Simulation summary

At the LDA level, a nanosheet of monoclinic HfPt4S2Se8 in Cm, no. 8 (thickness 1 layer) shows a CBM depth below vacuum of 4.93 eV.
At the PET-OMat-S (machine-learned potential) level, a neutral Ga vacancy defect (Vac_Ga) (next to 3 Pd, 2 Rh and 6 Ti) in hexagonal Ti2RhPdGa2 in P-6m2, no. 187 (36 atoms per supercell, pure elements as reference) shows a ΔEf of 1.91 eV.